Simulation summary

Calculations on ScTaO4 (P-1) (+1% uniaxial strain along [100]) with DFT-PBEsol yield a maximum first-shell bond length around scandium of 2.227 Å and an avg. transverse strain ε_T of -0.243 %.